Calculated properties

silver cadmium vanadium oxide (AgCdVO4) (space group Pnma); DFT (r2SCAN); calculated density 5.94 g/cm^3; E_hull (compound itself excluded from the hull) -22 meV per atom; atomization energy per atom 4.61 eV atom⁻¹
Ag20Bi3RuF32 (space group I-4); r2SCAN, without spin-orbit coupling, averaged at 300 K, over all directions; avg. mh* 29.11 m_0
thulium aluminum germanide (TmAl2Ge2) (space group P6_3/mmc), (0001) surface plane; DFT (r2SCAN); electron work function 4.40 eV
Bi3Li3Te2O12 (space group Ia-3d); DFT (r2SCAN); calculated density 7.31 g/cm^3; E_hull (compound itself excluded from the hull) -17 meV per atom; atomization energy per atom 4.04 eV atom⁻¹
Th5La5Sr2O18I3 (space group Cmcm); DFT (r2SCAN); bulk modulus B 52 GPa
NbGa2 intermetallic (space group Pnma); DFT (r2SCAN); volume per atom 16.1 A^3/atom
yttrium hafnium nitride (Y4Hf5N10) (space group P2/m); DFT (r2SCAN); net spin moment 0.00 μ_B/atom
BaSr2Ca2Si2N6 (space group C2/c); hybrid DFT (HSE06); theoretical direct gap Eg^dir 2.92 eV; theoretical band gap with SOC 2.80 eV
In23MnAs7TeSe24 (space group Cm); r2SCAN+rVV10; volume per atom 29.3 A^3/atom
ScPo2(0001) slab (space group P-3m1); vdW-DF-cx; electron work function 5.23 eV
LaYN2 (space group Pnma); DFT (r2SCAN); net spin moment 0.00 μ_B/atom
Ta3Ir4HfBa8O24(210) slab (space group Pm-3m); DFT (r2SCAN); specific surface energy 1.55 J/m^2